| crystal | space group | system | functional | remark | result |
|---|---|---|---|---|---|
| solid C3H9BF3P (SMILES C[P+](C)(C)[B-](F)(F)F) | - | molecular crystal, SG P21/m, 2 f.u./primitive cell | r2SCAN-D4//rev-vdW-DF2 | the same calculation in rev-vdW-DF2 missed its lab check on differences between like compounds; melting and decomposition are ignored | common logarithm of the equilibrium vapor pressure in Pa at 25 °C -0.7; common logarithm of the equilibrium vapor pressure in Pa at 50 °C 0.6; common logarithm of the equilibrium vapor pressure in Pa at 100 °C 2.6; common logarithm of the equilibrium vapor pressure in Pa at 150 °C 4.1; sublimation point at 1 Torr 360 K |
| La/Nb co-substituted Pca2₁ HfO2 (La on 6.25% of cation sites, Nb on 6.25% of cation sites) | - | (001) layer under equibiaxial strain of +2%, one Hf28La2Nb2O64 special quasi-random cell, domain-wall-free switching through Pbcm with oxygen displaced across the cation layers | DFT-r2SCAN | the same calculation in r2SCAN+rVV10 missed its lab check; real films switch at far lower fields | forward-switching intrinsic Ec, from the steepest gradient of the energy–polarization path 17.6 MV/cm; ideal coercive field from the steepest point of the switching energy profile, backward 17.1 MV/cm |
| ordered AlSb0.125As0.875 | F-43m, cubic | Ge replacing Sb (Ge_Sb), alloy with ordered site occupancies | DD-RSH-CAM | this method missed its lab check | max. stable charge state q 0.00 e; lowest stable defect charge state -1 e |
| reaction Ni(iPr-amd)2* → Ni(iPr-amd)* + iPr-amd* on Al/Ni-terminated NiAl(110) precovered with 1.8 CH3CH(CH2)CH3 per nm² | - | 1.64 nm² cell, iPr-amd: N,N'-diisopropylacetamidinate | harmonic transition-state theory on RPBE//rev-vdW-DF2 | the barrier may be far too high, as the path may not begin at the reactant's lowest pose; the surface itself rearranges; the layer rearranges into a higher form than its reference, and a lower one may exist; may be too fast, as any rise to the separated fragments isn't counted; the reactant is unbound in this method, so this means little | log10(kf/s⁻¹) at 200 °C -1.4; log10(kf/s⁻¹) at 300 °C 1.0; log10(kf/s⁻¹) at 400 °C 2.8 |
| otherwise uncovered germanium (001) surface with 2×1 periodicity | - | reaction PCl2* → PCl* + Cl* (decomposition of an adsorbed fragment; the group's Cl moves to a surface Ge atom that is two bonds from its site, and its P atom bonds to a surface Ge atom that is bonded to its site) at neighbouring atoms of two dimers in one row (Ge-PCl2 and Ge-Cl), 2.56 nm² surface cell | transition-state theory on r2SCAN+rVV10 | this method missed its lab check on barriers; a spin crossing wasn't calculated | log10 of k in 1/s for the activated step at a temperature of 300 °C 8.4; log10 of k in 1/s for the activated step at a temperature of 400 °C 9.1; log10 of k in 1/s for the activated step at a temperature of 500 °C 9.6 |
| amorphous In-Ga-Zn oxide (In:Ga:Zn = 1:3:6) | - | Zn atom (bonded to 4 O; to 5 O without the defect; 2.76 Å from the defect) at interstitial H (charge -1; as a hydroxyl; nearest metals Zn at 2.6 Å, Zn at 2.6 Å, Zn at 2.6 Å, Ga at 2.6 Å and Zn at 2.8 Å) | LAK on r2SCAN geometries | such values missed their lab check; a learned potential made the glass; it may ionize in a larger cell; metals trap two of the electrons, and in HSE06 such forms are almost never as stable as charge +1; includes a lasting rearrangement of the glass; the sign means little, as η is near 1 | nuclear quadrupole coupling constant C_Q of ⁶⁷Zn 21.2 MHz |
| a-In-Ga-Zn-O (In:Ga:Zn = 2:1:1) containing an H_i defect | - | 171-atom cell, configuration 5 | HISS + transition-state theory with r2SCAN prefactors | a learned potential made the glass; the activation energy is too high, to judge by measurements | log10(D [cm²/s]) (q = +1, T = 100 °C) -23.2 |
| a-WO3 | - | reaction W-O + NH3 → W-NH2 + H-O of one molecule with one W-O bond, average of 3 typical bonds | rev-vdW-DF2 on r2SCAN+rVV10 geometries | barely checked against measurements; a learned potential made the glass; its cells are open ones, with large voids; probably about 0.2 eV too low, to judge by coupled cluster on molecules; the search is unsure in glasses with a metal; at some sites the attacked bond doesn't fully break | TS energy (relative to the isolated molecule and bare glass) 0.73 eV |
| adsorbed NbF5 on the silicon-terminated (10-12) surface of NbSi2 already bearing 6.5 CH3 per square nanometer | - | surface cell area 1.53 nm² | RPBE//rev-vdW-DF2 | the same calculation in rev-vdW-DF2 missed its lab check on clean surfaces; the surface itself rearranges; an adsorbed state may be short-lived; a ligand has nearly left the adsorbed molecule; may include a further rebuilding of the surface; it binds differently on the clean surface | change in E_ads with respect to the pristine surface (positive = less strongly bound) -0.55 eV |
| B on W's site in amorphous WSi2 | - | mean over sites | PBEsol on r2SCAN geometries | not checked against measurements; a learned potential made the glass | site-substitution energy against elemental bulk B and W 1.87 eV |
| TaSi2 (tantalum silicide) | P6_222, hexagonal | Bi replacing Ta (Bi_Ta) | PBEsol on r2SCAN geometries | not checked against measurements | defect formation energy of dissolved Bi, chemical potentials fixed by bulk Bi and bulk Ta 6.44 eV |
| amorphous In-Ga oxide (In:Ga = 1:2) | - | O atom (bonded to 1 In and 2 Ga at 1.85 to 2.15 Å), defect-free, quenched sample 5 | HSE06 on r2SCAN geometries | such values missed their lab check; a learned potential made the glass | C_Q (e²qQ/h) of ¹⁷O 5.79 MHz |
| clean AlSb(110) | - | reaction PH2C(CH3)3(g) → PHC(CH3)3* + H* (dissociative adsorption; PHC(CH3)3 goes to the Al atom and H to the Sb atom) at two bonded surface atoms (bare Al and bare Sb), 1.61 nm² cell | r2SCAN+rVV10 | not checked against measurements | E_ads before reaction (negative = bound) -1.38 eV; ΔE_rxn from the separated reactants to the product -0.41 eV |
| Aurivillius-phase SrBi2Ta2O9 | Cmc21 | W on Sr's site | DFT-r2SCAN | the spin is unsure | on-site magnetic moment of W in the +2 charge state, integrated over the PAW sphere 1.68 Bohr magnetons; on-site magnetic moment of W in the +1 charge state, integrated over the PAW sphere 0.87 Bohr magnetons |
| Ca-doped rocksalt Zn0.67Mg0.33O with 8.33% of the cation sites substituted | - | no applied stress, one SQS realization with cell contents Zn28Mg16Ca4O48 | r2SCAN+rVV10 | this method missed its lab check | energy difference from the wurtzite phase, E − E_wurtzite -18.8 meV per formula unit |
| amorphous Nb2O5 | - | reaction Nb-O + CH3OH → Nb-OCH3 + H-O of one molecule with one Nb-O bond, at one 1.83 Å bond picked as typical, with the attacked Nb bonded to 5 O, and the leaving O to 2 Nb at an angle of 136° to the bond, in the product | r2SCAN+rVV10 | a learned potential made the glass; other bonds change too; the attacked bond doesn't fully break; the search may have missed a lower form | d(Nb–O) between the attacked and leaving atoms 2.04 Å; r(Nb_attacked–O_molecule) 2.27 Å; separation of the migrating hydrogen from the molecule-derived oxygen 2.48 Å; distance between the leaving O and the transferred H 0.99 Å |